DFT results

formula & space group & functional & result \\
\hline
Sr2Cu3ZnAl4 & P-4m2, no. 115 & r²SCAN & interband ε2 (3 eV) 5.0; interband ε2 (5 eV) 4.8 \\
AuCu3-type UGe3 & - & r²SCAN & interband ε2 (0.5 eV) 93; interband ε2 (0.75 eV) 51; interband ε2 (1 eV) 42; interband ε2 (1.25 eV) 40; interband ε2 (1.5 eV) 28; interband ε2 (2 eV) 30 \\